InScS3 [P63/mmc], (10-10) surface, 10.8 Å film / rev-vdW-DF2 / IP 5.95 eV
BiSbTe [P3m1], (11-20) surface, 6.6 Å film / PBEsol / IP 4.43 eV
Bi2O2Te, (101) film, about 8 Å thick (on the ordered crystal's own axes) / r²SCAN+D3(BJ) / IP 4.27 eV
Cd2SiO4 [Pbam], (010) surface, 4.9 Å film / r2SCAN / IP 4.85 eV